DFT results

Calculations on the Ca_Ga-As_N complex in hexagonal gallium nitride (charge 0, spin 1/2, about C3v symmetry, nucleus: Ga with 4 N at 1.96 to 1.97 Å, 3.12 Å from the atom with the most spin) with PBEsol on HSE06 geometries yield a nuclear quadrupole coupling constant (NQCC) of gallium-69 of 1.13 MHz and a net unpaired spin inside the atomic Voronoi polyhedron of 0.004 electrons.